DFT results

As substituting for Si at the Σ9 (221)[1-10] symmetric tilt grain boundary in diamond-cubic Si, substituting for Si 1.6 Å from the boundary plane, charge +1, one solute atom per 1.33 nm² / r2SCAN (remark: not checked against measurements; no finite-size charge correction) / E_seg vs. substitutional solute in bulk Si (E_seg < 0: segregation favored) 0.00 eV